compound; space group; theory; formation energy [eV/atom]; lab value
Li2GeI4; #12; PBEsol; -0.99; -
MgCdZn2O4; #119; r2SCAN; -1.77; -
Ba2TiNbO6; Fm-3m; r2SCAN+D3(BJ)-ATM; -3.33; -
ZrS2; Fd-3m; HSE06; -1.74; ZrS2 (P-3m1): formation enthalpy = -135.3 kcal/mol (298 K)